DFT results

With PBEsol, we obtain for nantokite (CuCl) (-1% uniaxial strain along [001]) an E_strain of 0.127 meV atom⁻¹ and a longitudinal stress in uniaxial tension (+) or compression (−) of -0.173 GPa.

Calculations on trigonal Ga2CCl2 (No. 164) with rVV10 yield an average volume per atom of 16.7 Å3/atom.

Calculations on tetragonal HfZrMoN3 (No. 107) with MACE-MPA-0 (machine-learned potential) yield a K0 of 289 GPa.

Calculations on orthorhombic Ge5Si7 (No. 25) with PET-OMAD-S (machine-learned potential) yield an average volume per atom of 21.0 Å3/atom.

Calculations on tetragonal IrAl2 (No. 123) (+0.5% uniaxial strain along [110]) with PBEsol yield a strain averaged over the two transverse directions of -0.177 %.

Calculations on tetragonal CdZnTe2 (No. 115) with PBEsol yield a computed minimum direct band gap of 0.830 eV.

Calculations on hcp Mg (No. 194) with LDA (remark: doubtful) yield an average electron speed at the Fermi level of 10.49 10⁵ m/s.

With HSE06, we obtain for rhombohedral TiSn3S8 (No. 166) (+2% uniaxial strain along [1-100]) a computed E_gap of 1.36 eV.